DFT results

hexagonal HfMoN2 [P-6m2, hexagonal] by SevenNet-l3i5 (machine-learned potential) → softest optical mode frequency at q = 0 (negative if unstable) 130.5 1/cm